Calculated properties

With DFT-r2SCAN, we obtain for the 155Gd Mössbauer spectrum of YbGdLiS₃ [C2/m, monoclinic] an isomer shift against a source in SmPd3 (Gd) of 0.51 mm/s, a quadrupole coupling (Gd) of -0.59 mm/s and a field gradient Vzz (Gd) of -1.33 ×10²¹ V/m².